Calculated properties

Cu2AuSn (Fm-3m) by r²SCAN → E_f 0.05 eV/atom